Calculated properties

## Hf3GeN (Cmcm, No. 63)
r²SCAN results
ε′(633 nm): 2.0
absorptive part ε_2 of the complex permittivity for 633 nm light: 17

## MgNi7P2 (I4/mmm, No. 139)
r²SCAN results
ε′(633 nm): -7.1
absorptive part ε_2 of the complex permittivity for 633 nm light: 21

## Sn3Se4 (C2/m, No. 12)
r²SCAN+rVV10 results
ε′(633 nm): 10
absorptive part ε_2 of the complex permittivity for 633 nm light: 6.5

## Ni6In2N (P4/mmm, No. 123)
r²SCAN results
ε′(633 nm): -0.44
absorptive part ε_2 of the complex permittivity for 633 nm light: 14